At the r²SCAN level, the Hf5Si3/InGaAs2(001) metal-semiconductor junction shows an interface energy of 0.27 J/m².

At the r²SCAN level, BaSr2Zn in P4mm shows a plasma frequency of 2.57 eV, a rms Fermi velocity of 4.06 ×10⁵ m/s, a resistivity times mean free path of 31.8 ×10⁻¹⁶ Ω m², a lowest plasma frequency of 2.21 eV, a highest plasma frequency of 2.73 eV and a resistivity times mean free path along best axis of 28.1 ×10⁻¹⁶ Ω m².

At the HSE level, V_O in a-Si0.4N0.4O0.2 (remark: this method missed its lab check in oxides; a learned potential made the glass; only 5 of 12 sites gave a value) shows a standard deviation over sites of the vertical level above valence band (charge 0 to +1) of 0.22 eV.

At the r²SCAN level, V_Y^0 in hexagonal YPdAl in P-62m (yttrium chemical potential at its upper limit) shows a unrelaxed formation energy of 3.48 eV.

At the r²SCAN level, Ca on La's site next to a vacancy of Al in rhombohedral LaAlO3 in R-3c (remark: the host may rearrange around Ca_La–v_Al(+1); a lower state of Ca_La–v_Al(+1) may be missing; the host may rearrange around Ca_La–v_Al(0); a level of Ca_La–v_Al may be missing) shows a transition level above valence band (+1/0) of 0.11 eV.

At the r²SCAN level, Ca8Zn2In in Imm2 shows a field gradient Vzz (Zn) of 1.13 ×10²¹ V/m², a field gradient's asymmetry (Zn) of 0.80, a quadrupole coupling size (Zn) of 3.34 MHz, a highest NQR line (Zn) of 0.915 MHz, a field gradient Vzz (In) of -7.10 ×10²¹ V/m² and a field gradient's asymmetry (In) of 0.08.

At the r²SCAN level, YCo2NiGa4 in R-3m shows a Neel temperature of 222 K and a fastest magnon speed of 86 km/s.

According to r²SCAN, Au-197 Mossbauer data on Ba2AuIn3 in Cm has a quadrupole splitting (Au) of 2.11 mm/s, a field gradient Vzz (Au) of 19.9 ×10²¹ V/m² and a field gradient's asymmetry (Au) of 0.07.